Bi1 O3 Rb3 in P213 by DFT-r2SCAN => magnetic moment 0.00 Bohr magnetons per atom
Na1 P1 Sn1 in P63mc by r2SCAN+rVV10 => magnetic moment 0.00 Bohr magnetons per atom
AuPaN2 in R-3m by DFT-r2SCAN => magnetic moment 0.00 Bohr magnetons per atom
Cs2 Mg1 Te2 in P-4m2 by r2SCAN+rVV10 => magnetic moment 0.00 Bohr magnetons per atom
K2PtC2 in P-3m1 by DFT-r2SCAN => magnetic moment 0.00 Bohr magnetons per atom
Cu1 Mg1 O10 Se2 Te2 in P-1 by r2SCAN+U+rVV10 => magnetic moment 0.00 Bohr magnetons per atom
Bi2 F7 In3 O4 in P2/c by r2SCAN+rVV10 => magnetic moment 0.00 Bohr magnetons per atom
Nb7MoN12 in Pm by DFT-r2SCAN => magnetic moment 0.00 Bohr magnetons per atom